Formula & Case & Functional & Remark & Core-level C 1s binding-energy shift (relative to C bonded to 3 H and C in gaseous Y(MeCp)3) [eV] \\
\hline
low-cristobalite SiO₂ (101) facet terminated by single silanols at 4.9/nm² & C atom (in C12H14O3Y; bonded to 3 H and C; one of 2 alike) of the adsorbed product of the step O-Y(MeCp)2* + O3 → O-Y(MeCp)(MeCpO3)* (earlier: Y(MeCp)3 binds at O-H and loses MeCp as MeCpH), areal coverage of 0.61 per square nanometer & HSE06 ΔSCF on r²SCAN+rVV10 geometries & not checked against measurements; the product may have lower forms & -0.44 \\